Simulation summary

Within r²SCAN-D4//ωB97X-D3(BJ), the reaction MoF2(OH)(g) + e⁻ → MoF2⁻(g) + OH(g) (remark: not checked against measurements; a ground state's spin is unsure) is found to have an E_th (thermochemical, 0 K) of 3.06 eV.